## PtLi<sub>2</sub>Br<sub>6</sub> (P-31m, No. 162), 2D sheet, 1 layer
LDA results
electron affinity: 5.26 eV

## Rb2K2BeAs2 (R-3m), (11-20) surface, 5.7 Å film
r²SCAN results
electron affinity: 1.11 eV